Formula & System & Method & Remark & Quadrupole coupling C_Q of ¹⁷O [MHz] \\
\hline
InGaZnO4 quenched into the amorphous state at 3 K ps⁻¹ & O atom (bonded to 1 Ga and 2 Zn; to 1 Ga and 3 Zn without the defect; 2.63 Å from the defect) at an O vacancy holding one H (charge -1; as H on metal; the missing O was bonded to 2 Ga and 2 Zn; nearest metals Zn at 1.3 Å, Zn at 1.6 Å, Ga at 2.3 Å, In at 2.8 Å and Ga at 3.2 Å) & HSE06 on r2SCAN geometries & such values missed their lab check; a learned potential made the glass; it may ionize in a larger cell; metals trap two of the electrons, and in HSE06 such forms are almost never as stable as charge +1 & -3.37 \\